Simulation summary

crystal & space group & method & strongest infrared line wavenumber [cm-1] & band strength A of the most intense IR absorption [km/mol] & total IR intensity [km/mol] & highest LO frequency of the IR-active modes [cm-1] \\
\hline
HfSnO$_3$ & R-3, No. 148 & r²SCAN+rVV10 and r²SCAN & 415 & 2053 & 5420 & 668 \\
LiSn(NH$_2$)$_3$ & P2$_1$/c, No. 14 & r²SCAN+rVV10 and r²SCAN & 469 & 428 & 2642 & 3559 \\
ZnSeO$_4$ & Cmcm, No. 63 & DFT (r2SCAN) & 765 & 788 & 2907 & 952 \\
SrCrF$_5$ & C2/c, No. 15 & r²SCAN+U and HSE06 & 568 & 686 & 2155 & 692 \\
MgZnTe$_2$ & P-4m2, No. 115 & r²SCAN+rVV10 and r²SCAN & 249 & 317 & 814 & 306 \\
MgZnSnSe$_4$ & I-4, No. 82 & r²SCAN+rVV10 and r²SCAN & 266 & 499 & 1406 & 316 \\
Ag$_2$Zn(CO$_3$)$_2$ & R-3, No. 148 & DFT (r2SCAN) & 1375 & 7437 & 8906 & 1514 \\
tetragonal YNbO$_4$ & - & DFT (r2SCAN) & 642 & 2949 & 6484 & 831 \\
AgSnF$_5$ & C2/c, No. 15 & DFT (r2SCAN) & 606 & 298 & 1409 & 652 \\
BaCa$_2$F$_6$ & C2/m, No. 12 & DFT (r2SCAN) & 329 & 524 & 2237 & 476 \\
copper metaborate CuB2O4 & - & r²SCAN and HSE06 & 987 & 1100 & 5961 & 1223 \\
Ag$_2$GaAlS$_4$ & I-4, No. 82 & DFT (r2SCAN) & 433 & 899 & 2562 & 464 \\